First-principles data

Ba2IrPtGa2 (P21) was studied in r²SCAN, where its net magnetic moment μ equals 0.00 Bohr magnetons per atom.
SrCdSnS4 (I-4, No. 82) was studied in HSE06, where its calculated electronic band gap equals 2.60 eV. In the lab, SrCdSnS4 (orthorhombic) shows a band gap of 2.05 eV.
InAlWO6 (P312, No. 149) was studied in HSE06, where its calculated Eg^dir equals 3.98 eV.
the MgO defect with Δn_B = +2, Δn_C = +1 and Δn_Mg = −1 (q = −2, config. 522686) was studied in PBEsol, where its E − E_initial equals 0.14 eV.
Ag(100)|MgO|NiO|ZnO at −0.3% strain was studied in PBE, where its Φ equals 3.54 eV, its ordering energy ΔE equals 208 meV and its ideal work of adhesion equals 0.403 J m-2.
Within HSE06, fluorine (coordination number 3) next to Ge and Y in the ZrO2 host with μ(O) at −3.7 eV relative to its reference (remark: Fermi level 2 eV below the conduction edge) is found to have a ΔE_form of 1.51 eV.
Within r²SCAN, MgSiO3 (P-1, No. 2) is found to have an energy above the lowest-energy combination of other phases of 37 meV/atom.
Within HSE06 configuration-coordinate curves (equal parabolas), with PBE+U band edges corrected to HSE06, P in Al6Ga30N36 is found to have a barrier to non-radiative hole capture of 0.00644 eV.
Within LDA, the calcium contact to the (110) face of germanium through a spacer of BeTe 2 planes thick is found to have an electron barrier height of 0.471 eV, an ideal work of adhesion of 1.45 J m-2 and a Schottky barrier pinning factor (S) of 0.13.
Within r2SCAN+rVV10, the PbTi2SnO6 (021) surface (P1, No. 1) is found to have a surface energy σ of 0.69 J m-2.
Cs6LaSc(AsO4)4 (P-3m1) was studied in r²SCAN, where its net magnetic moment μ equals 0.00 Bohr magnetons per atom.
a crystal of MoTe2 grown at anion share 0.3 and a temperature of 800 °C, with niobium doping of 10^20.52 per cm³ was studied in r2SCAN, where its common logarithm of the number of holes per cubic centimeter equals 20.52, its acceptor ionisation energy equals 0.0649 eV, its log₁₀ of the solute saturation concentration in cm⁻³ equals 21.07 and its chemical-potential supersaturation equals -0.256 eV.
Within r2SCAN+rVV10, the Bi2NF3 (100) surface (C2, No. 5) (remark: perhaps lowered by a distortion) is found to have a surface energy σ of 0.42 J m-2.
Within HSE (33% exact exchange) defect energies in mass action, GaSb, doped with 10^19.95 cm⁻³ Zn, grown at 700 °C with anion share 0.9 is found to have a common logarithm of the number of holes per cubic centimeter of 19.95, a log₁₀ of the solute saturation concentration in cm⁻³ of 20.64 and a chemical-potential supersaturation of -0.372 eV.
Mg4Ti3C2 (R-3m, No. 166) was studied in r²SCAN, where its ρ_calc equals 2.98 g/cm3, its energy above the lowest-energy combination of other phases equals 6 meV/atom, its cohesive energy equals 4.51 eV atom⁻¹ and its density of states at the Fermi energy equals 0.31 per eV per atom.
the CsBaRu4P4 (001) surface (P4/mmm, No. 123) (differently terminated) was studied in PBE, where its surface energy σ equals 0.51 J m-2.
KAlS2 (I4/mcm, No. 140) was studied in r²SCAN, where its atomic volume equals 23.0 Å^3/atom.
Within r2SCAN+U, NaMoO3 (Pm-3m, No. 221) is found to have an E_f of -2.05 eV atom⁻¹.
Within PBE, AcThN2 (R-3m, No. 166) is found to have a net magnetic moment μ of 0.00 Bohr magnetons per atom.
Within r²SCAN, Ca3Zr2Nb2N8 (C2) is found to have an atomic volume of 13.6 Å^3/atom.
KZrSe2 (R-3m, No. 166) was studied in r²SCAN, where its calculated electronic band gap equals 0.00 eV.
In(OH)3 (Cc, No. 9) was studied in r²SCAN, where its energy above the lowest-energy combination of other phases equals 20 meV/atom.
Ta3S2 (Aem2) was studied in r²SCAN, where its average surface energy of the equilibrium crystal shape equals 0.47 J m-2, its percentage of total facet area from the dominant form in the equilibrium morphology equals 71 %, its flatness of the equilibrium crystal shape equals 3.88, its Wulff shape elongation equals 1.89, its Wulff shape sphericity Ψ equals 0.58 and its formation energy of a 5-nanometer particle equals -0.768 eV atom⁻¹.
Within PBE-D4, SiO2 with ATO topology at 313 K and 3.4 bar (N2 containing 10% CF4) is found to have a selectivity α of 23.4.
the W2CO2 (0001) surface (P3m1, No. 156) was studied in r²SCAN, where its surface energy σ equals 0.04 J m-2.
Cd2GeO4 (Cmcm, No. 63) was studied in r²SCAN, where its net magnetic moment μ equals 0.00 Bohr magnetons per atom.
RaPd3 (R-3m, No. 166) was studied in r²SCAN, where its atomic volume equals 21.2 Å^3/atom.
Within RPBE, the Re10Ga11Si9 (010) surface (P2, No. 3) (remark: on the Ga4Si side of (010), nearest to Si) is found to have a RPBE energy of CO fragments coadsorbed on neighboring sites of -0.90 eV.
Within r²SCAN, LiSr2PdH5 (Pmmm, No. 47) is found to have an E_f of -0.57 eV atom⁻¹.
Within HSE06, with the vacuum from r2SCAN, the (110) surface of ScGaN2 (Pmc21) is found to have an E_vac − E_VBM (HSE06) of 5.27 eV and an E_vac − EC (HSE06) of 1.61 eV.
Within r²SCAN, CaPrMg4 (P4/nmm) is found to have a ρ_calc of 2.81 g/cm3, an energy above the lowest-energy combination of other phases of 39 meV/atom and a density of states at the Fermi energy of 0.63 per eV per atom.
Within r²SCAN, the Th3Rh (110) surface (Pnma, No. 62) is found to have a surface energy σ of 1.20 J m-2.